First-principles data

r²SCAN predicts that LiBaBO3 (P21/c) has a calculated density of 4.46 g/cm3, a formation energy with respect to competing phases of -43 meV per atom and an atomisation energy per atom of 5.89 eV per atom.